Computed values

α-ZrNCl in Pmmn
functional: r2SCAN+rVV10 shifted to the HSE06 gap
refractive index n$_a$ at 589 nm: 2.46
real part of the refractive index for E ∥ b at 589 nm: 2.43
refractive index n$_c$ at 589 nm: 2.11

K$_2$SrI$_2$Cl$_2$ in I4/mmm
functional: r2SCAN shifted to the HSE06 gap + spin-orbit coupling
ordinary refractive index at 589 nm: 1.72
refractive index n$_c$ at 589 nm: 1.75

K$_2$CaCeF$_8$ in I-4m2
functional: r2SCAN shifted to the HSE06 gap
ordinary refractive index at 589 nm: 1.55
refractive index n$_c$ at 589 nm: 1.56

Cs$_2$TaClF$_6$ in C2/m
functional: r2SCAN shifted to the HSE06 gap
n(589 nm, E ⊥ ab): 1.54
refractive index n$_a$ at 589 nm: 1.56
real part of the refractive index for E ∥ b at 589 nm: 1.56